Simulation summary

DFT-PBEsol run on rubidium rhenium fluoride Rb2ReF6 in P-3m1 finished: magnetic moment = 0.3 μB/atom
PET-OMat-S (machine-learned potential) run on hafnium gallium carbide Hf3GaC in Pm-3m finished: lowest optical phonon at the zone centre (negative if imaginary) = 103.9 cm⁻¹
hybrid DFT (HSE06) run on Mg6TiO8 in Fm-3m, +2% uniaxial strain along [001], other dimensions held finished: lowest optical phonon at the zone centre (negative if imaginary) = 177.8 cm⁻¹
TPSS run on L10 CuAu in P4/mmm, +1.6% uniaxial deformation along [110], cell otherwise fixed (remark: doubtful) finished: mean Fermi velocity = 9.501 10⁵ m/s
DFT-PBEsol run on La-Ni-Pt-Sn compound La4NiPt3Sn2 in Cm, under biaxial strain of -1% in the (010) plane finished: reflectance at 589 nm = 50.97 %, refractive index at 589 nm = 2.964, extinction coefficient at 589 nm = 2.909, refractive index at 193 nm = 1.160, extinction coefficient at 193 nm = 2.123
hybrid DFT (HSE06) run on chromium phosphorus tetrasulfide, 2D sheet finished: largest spin moment on one atom = 3.028 μB
DFT-PBEsol run on chalcopyrite cadmium tin diarsenide, under biaxial strain of +0.75% in the (110) plane finished: strain normal to the (110) plane = -0.569 %
DFT (r2SCAN) run on NaB6C in Amm2, (001) in-plane biaxial strain of +3%, no out-of-plane cell relaxation finished: electron effective mass = 0.35 m_e